Calculated properties

Cu [Fm-3m], Ta-H pair (Ta on Cu's site and interstitial H), 108-site supercell, 1.91 Å apart, sharing 3 host neighbours, H beside 3 Cu by r²SCAN (remark: not checked against measurements) => pair binding energy (positive when binding is favorable) -0.059 eV